We ran LAK on r²SCAN geometries on an In atom (bonded to 6 O; 3.94 Å from the defect) at interstitial H (charge +1; as a hydroxyl; nearest metals In at 2.6 Å, In at 2.7 Å, In at 2.7 Å, In at 2.8 Å and In at 2.8 Å) in a-In-Zn-O (cation ratio In:Zn = 5:1) (remark: such values missed their lab check, which had only other elements; a learned potential made the glass) and found that its QCC C_Q for In-115 is -238 MHz.

When the aqueous conversion of [La(C10H12N2O8)(H2O)3]⁻ (capped square antiprismatic, singlet, ligand bound by 2 amine N and 4 carboxyl O) to [La(C10H12N2O8)(H2O)]⁻ (capped trigonal prismatic, singlet, ligand bound by 2 amine N and 4 carboxyl O) (balanced by liquid water; ligand, in any protonation state: ethylenediaminetetraacetate) is calculated with ωB97M-V/SMD//B3LYP-D4 with 12 explicit outer waters and a learned potential's vibrations (remark: not checked against measurements; unsure by about 10 kJ/mol), the Gibbs energy change under standard-state conditions at 25 °C is 19.0 kJ/mol.

When interstitial Mo in 4H-SiC (4H polytype, charge +1, spin 1/2, about C3v symmetry, nucleus: Si with 4 C at 1.86 to 1.89 Å, 4.91 Å from the atom with the most spin, mean of 3 alike) is calculated with r²SCAN on HSE06 geometries, the atomic spin population (Voronoi partitioning) is 0.002 electrons.

We ran RPBE//r²SCAN+rVV10 on the reaction OH(surface) + HBr(g) → Br(surface) + H2O(g) on Br-substituted hydroxylated α-Al₂O₃(0001), initially 15.3 bridging OH per nm², with 10.2 per nm² of them replaced by Br (1.37 nm² cell) (remark: not checked against measurements; a rebuilt layer, which a real surface needn't reach) and found that its ΔE_r averaged over coverage from 0 to this value is 0.14 eV and its average reaction energy from 5.1 per nm² to this coverage is 0.15 eV.

When a single Rh adatom on Si(111), with one F on each top Si atom is calculated with rev-vdW-DF2 (remark: the same calculation in r2SCAN+rVV10 missed its lab check on barriers; the adatom is metastable, as it's lower once it enters or rearranges the surface; it may sink or react before it hops; it lies within the top layers, so is no ordinary adatom; the saddle lies beneath the surface; an idealized termination), the lowest hopping diffusion barrier is 0.258 eV.

When an O atom (neighbours Ga at 1.89 Å (which has 4 O), Ga at 1.96 Å (4 O), Ga at 1.98 Å (4 O), Zn at 2.19 Å (4 O); 3.83 Å from the defect) at an O vacancy (charge +2; the missing O was bonded to 3 Ga; nearest metals Ga at 2.4 Å, Ga at 2.8 Å, Ga at 2.9 Å, Ga at 3.2 Å and Ga at 3.3 Å) in a-InGaZnO (In:Ga:Zn = 1:4:1) (1 eV broadening, energy scale calibrated to ZnO's measured peak) is calculated with r²SCAN with a full core hole (remark: not checked against measurements; a learned potential made the glass; includes a lasting rearrangement of the glass), the maximum cross-section σ_max of the 1st of 2 O K-edge absorption peaks is 1.54 Mb and the oxygen K-edge photoabsorption cross section at peak 2 of 2 is 0.96 Mb.

When a free-standing (001) slab, 4.12 nm thick, of NbAs in I4₁md (28 atomic layers, unlike faces with the top one Nb-terminated, 300 K, current along the less conductive in-plane <100> axis) is calculated with RPBE on rescaled r²SCAN geometries (remark: not checked against measurements), the G_ball/W (ΔE_F = -0.2 eV) is 15.1 G₀/nm, the G_ball/W (ΔE_F = -0.1 eV) is 12.2 G₀/nm, the G_ball/W (ΔE_F = +0.1 eV) is 6.97 G₀/nm and the G_ball/W (ΔE_F = +0.2 eV) is 9.70 G₀/nm.

We ran r²SCAN+rVV10 on a perovskite cell of 8 BaTiO₃ units with co-substitution of 1 Ba by Na and 1 O by F (lowest arrangement found, stress-free, space group P1, pseudocubic axes a ≤ b ≤ c) (remark: this method missed its lab check; functionals give different space groups; the cell is polar, so this may be a frozen ferroelectric's response; its force constants are noisier than usual) and found that its soft-mode frequency along the a axis is 55 cm-1, its frequency of the b-polarised soft phonon is 244 cm-1, its wavenumber of the soft transverse optical phonon polarised along c is 315 cm-1, its fraction of the a-axis ionic permittivity due to the soft mode is 0.75, its soft-mode fraction of the ionic dielectric tensor component ε_ion,bb is 0.34 and its c-axis soft-mode contribution normalized to the c-axis ionic dielectric constant is 0.19.